GGA-PBEsol predicts that a kink in the densely packed steps, which alternate between type A and type B, on the (0001) facet of cobalt (Co) (P6_3/mmc) (unreconstructed, from the vicinal (-1 3 -2 18) surface with kinks 6.1 Å apart and terraces 7.7 Å wide, mean of the A and B steps) has a reduction in kink energy due to relaxation of 23 meV and a number of missing neighbors within 2.92 Å per kink, in excess of those of the straight step of 1.